formula & space group & theory & remark & enthalpy of mixing ΔH_mix from the Imm2 end members Y7Ni2Te2 and Y7Ni2Se2 [meV/atom] \\
\hline
Y7Ni2TeSe & Imm2 & r²SCAN+rVV10 & doubtful: it includes the strain energy of another functional's geometry & 1.830 \\